Calculated properties

(221)-oriented ScCo₂Sb surface [Fm3̄m] by r2SCAN meta-GGA => work function 3.38 eV
Hf3Sn2C2 [R-3m], (0001) surface by r2SCAN meta-GGA => work function 5.18 eV
(0001)-oriented Ti₂Al₂N surface [P3̄m1] by r2SCAN meta-GGA => work function 4.07 eV
(043)-oriented V₃Be₂Si surface [Cmcm] by r2SCAN meta-GGA => work function 4.66 eV
(0001)-oriented Mn₃Fe₂Ge₃ surface [P6₃/mcm] by r2SCAN meta-GGA => work function 4.14 eV
Ni6Ge6P [Pmn21], (010) surface, no spin by r2SCAN meta-GGA => work function 5.18 eV
(001)-oriented Th₅AgIn₂ surface [I4/mcm] by r2SCAN meta-GGA => work function 3.38 eV
(100)-oriented MgB₂C₂ surface [Pbcn] by r2SCAN meta-GGA => work function 2.66 eV
ScAg3Hg2 [P21/m], (301) surface by r2SCAN meta-GGA => work function 4.19 eV
TiNiZn2 [F-43m], (210) surface, no spin by r2SCAN meta-GGA => work function 4.30 eV
(212)-oriented HfGa₂Al surface [P4/mmm] by r2SCAN meta-GGA => work function 4.17 eV
LaRu3B2 [P6/mmm], (10-10) surface by r2SCAN meta-GGA => work function 2.56 eV